DFT results

formula & symmetry & theory & remark & Pugh's ratio B/G & longitudinal acoustic velocity [km/s] & transverse acoustic velocity [km/s] & average sound speed v_avg [km/s] & Debye temperature θ_D [K] & theoretical minimum κ_L [W m-1 K-1] \\
\hline
orthorhombic FeCo3 & Imma, no. 74 & r2SCAN meta-GGA & metallic, and in good metals electrons carry most of the heat & 1.83 & 6.37 & 3.58 & 3.99 & 531 & 1.5 \\
monoclinic LaMg3In2 & C2/m, no. 12 & r2SCAN meta-GGA & metallic, and in good metals electrons carry most of the heat & 1.73 & 4.14 & 2.36 & 2.63 & 265 & 0.57 \\
tetragonal Ba2Rh2SnSi & P4mm, no. 99 & r2SCAN+rVV10 & metallic, and in good metals electrons carry most of the heat & 1.59 & 3.10 & 1.81 & 2.01 & 194 & 0.39 \\
Mg2Ga5 & C2/m & r2SCAN meta-GGA & metallic, and in good metals electrons carry most of the heat & 4.06 & 3.82 & 1.64 & 1.86 & 211 & 0.57 \\
Mg5RhAu & P4/mmm & r2SCAN meta-GGA & metallic, and in good metals electrons carry most of the heat & 2.52 & 4.45 & 2.27 & 2.54 & 283 & 0.70 \\
tetragonal Ba2Lu2O5 & P4/mmm, no. 123 & r2SCAN meta-GGA & - & 3.31 & 4.42 & 2.05 & 2.31 & 266 & 0.71 \\
orthorhombic MnAl & Pmma, no. 51 & r2SCAN meta-GGA & metallic, and in good metals electrons carry most of the heat & 1.14 & 6.45 & 4.10 & 4.51 & 558 & 1.4 \\
Mo2Ga4Al3 & C2/m & r2SCAN meta-GGA & metallic, and in good metals electrons carry most of the heat & 2.18 & 5.80 & 3.10 & 3.46 & 418 & 1.1 \\
rhombohedral Ba2AgO2F & R-3m, no. 166 & r2SCAN meta-GGA & - & 3.85 & 3.56 & 1.57 & 1.77 & 186 & 0.47 \\
rhombohedral Sr2AgO2F & R-3m, no. 166 & r2SCAN meta-GGA & - & 3.87 & 4.10 & 1.80 & 2.03 & 225 & 0.60 \\
monoclinic BiTeO4 & C2, no. 5 & r2SCAN meta-GGA & - & 2.18 & 4.08 & 2.17 & 2.43 & 300 & 0.81 \\
rhombohedral CaHf2Zn9 & R-3m, no. 166 & r2SCAN meta-GGA & metallic, and in good metals electrons carry most of the heat & 1.69 & 4.57 & 2.63 & 2.92 & 342 & 0.85 \\